Computed values

We ran r2SCAN+rVV10 on C21H19N3O4 (P1) and found that its average net Bader charge per C atom is 0.31 e, its average net Bader charge per H atom is 0.11 e, its average net Bader charge per O atom is -1.21 e and its average net Bader charge per N atom is -1.31 e.
When NTa$_{3}$Zr$_{3}$ (Fd$\bar{3}$m) is calculated with r²SCAN, the DOS at the Fermi level (SOC included) is 0.97 per eV per atom and the cohesive energy per atom with spin-orbit coupling (SOC) is 6.81 eV/atom.
When MnS$_{4}$Te (P2/m) is calculated with r2SCAN+rVV10, the total magnetic moment per atom is 0.0 Bohr magnetons per atom.
We ran r²SCAN on Co$_{3}$NbTi$_{2}$ (Imma) and found that its Ti 3d electron count per atom (filled states) is 2.9, its occupied Ti 3d band center relative to the Fermi level is -2.25 eV, its Nb 4d electron count per atom (filled states) is 4.5, its occupied Nb 4d band center relative to the Fermi level is -2.50 eV, its Co 3d electron count per atom (filled states) is 7.7 and its occupied Co 3d band center relative to the Fermi level is -2.62 eV.